Simulation summary

Sc5HfN4 [C2/m]
functional: PBEsol
ρ_calc: 5.58 g/cm^3
decomposition energy ΔE_d (compound minus competing phases): 21 meV/atom
total DOS at the Fermi energy: 0.34 per eV per atom

BaPd2PbAs [I4/mmm]
functional: r2SCAN
ρ_calc: 8.99 g/cm^3
decomposition energy ΔE_d (compound minus competing phases): 20 meV/atom
atomisation energy per atom: 3.92 eV per atom
total DOS at the Fermi energy: 0.37 per eV per atom

rock-salt ScAs [Fm-3m]
functional: r2SCAN
ρ_calc: 4.85 g/cm^3
atomisation energy per atom: 5.03 eV per atom
total DOS at the Fermi energy: 0.107 per eV per atom
experiment: cohesive energy 945 kJ/mol, or 4.9 eV per atom (heats of formation)

ZnSnSb2 [I-42d]
functional: r²SCAN+rVV10
ρ_calc: 5.72 g/cm^3
decomposition energy ΔE_d (compound minus competing phases): -41 meV/atom
atomisation energy per atom: 2.77 eV per atom
experiment: density 5.752 g/cm³ (chalcopyrite, X-ray)